{"formula": "Ti3Ni4Bi2Sb2", "sg": "I-42m", "xc": "r2SCAN", "phonon cutoff frequency [cm^-1]": 290, "maximum longitudinal phonon frequency at the Gamma point [cm^-1]": 290, "centroid of the phonon DOS [cm^-1]": 184, "equivalent Debye temperature for the first phonon frequency moment [K]": 353, "maximum phonon gap width Δω_max [cm^-1]": 15, "zero-point energy (ZPE) [meV/atom]": 34.2}
{"formula": "LuAgSe2", "sg": "P212121", "xc": "r2SCAN", "phonon cutoff frequency [cm^-1]": 207, "maximum longitudinal phonon frequency at the Gamma point [cm^-1]": 207, "centroid of the phonon DOS [cm^-1]": 111, "equivalent Debye temperature for the first phonon frequency moment [K]": 213, "maximum phonon gap width Δω_max [cm^-1]": 0, "zero-point energy (ZPE) [meV/atom]": 20.6}
{"formula": "BiSc2IrO8", "sg": "Cmmm", "xc": "r2SCAN", "phonon cutoff frequency [cm^-1]": 759, "centroid of the phonon DOS [cm^-1]": 364, "equivalent Debye temperature for the first phonon frequency moment [K]": 698, "maximum phonon gap width Δω_max [cm^-1]": 0, "zero-point energy (ZPE) [meV/atom]": 67.6, "specific isochoric heat capacity cv at T = 298 K [J/(g K)]": 0.367}
{"formula": "In2(C2O4)(SeO3)2·4H2O", "sg": "P-1", "xc": "r²SCAN+rVV10", "phonon cutoff frequency [cm^-1]": 3723, "maximum longitudinal phonon frequency at the Gamma point [cm^-1]": 3723, "centroid of the phonon DOS [cm^-1]": 796, "equivalent Debye temperature for the first phonon frequency moment [K]": 1526, "maximum phonon gap width Δω_max [cm^-1]": 1298, "zero-point energy (ZPE) [meV/atom]": 148.0}
{"formula": "CoGa2S4", "sg": "I-4", "xc": "r2SCAN", "phonon cutoff frequency [cm^-1]": 384, "maximum longitudinal phonon frequency at the Gamma point [cm^-1]": 384, "centroid of the phonon DOS [cm^-1]": 231, "equivalent Debye temperature for the first phonon frequency moment [K]": 444, "maximum phonon gap width Δω_max [cm^-1]": 35, "zero-point energy (ZPE) [meV/atom]": 43.0}
{"formula": "Mn3CrO8", "sg": "P63mc", "xc": "r²SCAN+U", "phonon cutoff frequency [cm^-1]": 715, "centroid of the phonon DOS [cm^-1]": 433, "equivalent Debye temperature for the first phonon frequency moment [K]": 830, "maximum phonon gap width Δω_max [cm^-1]": 0, "zero-point energy (ZPE) [meV/atom]": 80.5, "specific isochoric heat capacity cv at T = 298 K [J/(g K)]": 0.602}
{"formula": "C16H10ClN3O2Zn", "sg": "P21/m", "xc": "r²SCAN+rVV10", "phonon cutoff frequency [cm^-1]": 3240, "centroid of the phonon DOS [cm^-1]": 1039, "equivalent Debye temperature for the first phonon frequency moment [K]": 1993, "maximum phonon gap width Δω_max [cm^-1]": 1541, "zero-point energy (ZPE) [meV/atom]": 193.2, "specific isochoric heat capacity cv at T = 298 K [J/(g K)]": 0.858}
{"formula": "Li16Ta2ON8", "sg": "R-3", "xc": "r2SCAN", "phonon cutoff frequency [cm^-1]": 848, "centroid of the phonon DOS [cm^-1]": 423, "equivalent Debye temperature for the first phonon frequency moment [K]": 812, "maximum phonon gap width Δω_max [cm^-1]": 38, "zero-point energy (ZPE) [meV/atom]": 78.7, "specific isochoric heat capacity cv at T = 298 K [J/(g K)]": 0.791}
{"formula": "Ho2O2(SO4)", "sg": "C2/c", "xc": "r2SCAN", "phonon cutoff frequency [cm^-1]": 1244, "maximum longitudinal phonon frequency at the Gamma point [cm^-1]": 1243, "centroid of the phonon DOS [cm^-1]": 440, "equivalent Debye temperature for the first phonon frequency moment [K]": 844, "maximum phonon gap width Δω_max [cm^-1]": 325, "zero-point energy (ZPE) [meV/atom]": 81.8}
{"formula": "Mn2VGa", "sg": "Fm-3m", "xc": "r2SCAN", "phonon cutoff frequency [cm^-1]": 261, "centroid of the phonon DOS [cm^-1]": 186, "equivalent Debye temperature for the first phonon frequency moment [K]": 357, "maximum phonon gap width Δω_max [cm^-1]": 0, "zero-point energy (ZPE) [meV/atom]": 34.6, "specific isochoric heat capacity cv at T = 298 K [J/(g K)]": 0.403}
{"formula": "SrMg14VO16", "sg": "Pmmm", "xc": "r²SCAN+U", "phonon cutoff frequency [cm^-1]": 811, "maximum longitudinal phonon frequency at the Gamma point [cm^-1]": 759, "centroid of the phonon DOS [cm^-1]": 364, "equivalent Debye temperature for the first phonon frequency moment [K]": 697, "maximum phonon gap width Δω_max [cm^-1]": 0, "zero-point energy (ZPE) [meV/atom]": 67.6}
{"formula": "Sm3Si6N11", "sg": "P4bm", "xc": "r2SCAN", "phonon cutoff frequency [cm^-1]": 1201, "maximum longitudinal phonon frequency at the Gamma point [cm^-1]": 1201, "centroid of the phonon DOS [cm^-1]": 518, "equivalent Debye temperature for the first phonon frequency moment [K]": 993, "maximum phonon gap width Δω_max [cm^-1]": 98, "zero-point energy (ZPE) [meV/atom]": 96.3}